Calculated properties

Crystal	Symmetry	Method	Formation energy from the elements [eV atom⁻¹]
HfGe	Pnma	DFT-PBEsol	-0.73